First-principles data

triclinic C$_4$H$_6$N$_4$O$_3$Se$_2$ (P-1, no. 2) by SevenNet-l3i5+D3(BJ) (machine-learned potential) -> cell volume per atom 11.7 Å3/atom
tetragonal Nb$_5$Te$_2$ (I4/mmm, no. 139) by vdW-DF-C09 -> density of states within about 0.2 eV of the Fermi energy 0.905 states/eV per atom